First-principles data

transition-state theory on r2SCAN+rVV10 (no better than guessing on published processes) run on Ru(0001) (clean) vs. a-SiO2 (4.1 OH nm⁻²), initial uptake of tricarbonyl(trimethylenemethane)ruthenium after the inhibitor C6H6 (100 Pa; a layer with a one-molecule gap in each cell wherever it stays), precursor pressure at the surface 10 Pa (remark: this method missed its lab check on sticking probabilities; first steps on ideal surfaces, not a film's selectivity; one patch of a glass that a learned potential made; the reference surface relaxed to a lower form; the slab has a lower form; this approach missed its lab check on selectivity; uptake on Ru(0001) may be too high) finished: log10 of the Ru(0001)/SiO2 uptake rate ratio at 150 °C = 7.6